Calculated properties

Within r2SCAN, an O atom (bonded to 3 Ga at 1.91 to 2.04 Å) in Ga2O3 in the amorphous phase (defect-free, melt-quenched sample 4) (remark: such values missed their lab check; a learned potential made the glass) is found to have a ¹⁷O C_Q of 4.39 MHz and a quadrupolar asymmetry of 0.41.
An O atom (bonded to 1 In, 1 Ga and 1 Zn; 3.68 Å from the defect) at interstitial H (charge +1; as a hydroxyl; nearest metals In at 2.6 Å, In at 2.6 Å, Zn at 3.7 Å, Zn at 3.7 Å and Zn at 3.8 Å) in low-density a-InGaZnO4 model with ρ = 4.75 g·cm⁻³ was studied in r2SCAN (remark: such values missed their lab check; a learned potential made the glass), where its ¹⁷O C_Q equals 5.90 MHz and its quadrupolar asymmetry equals 0.29.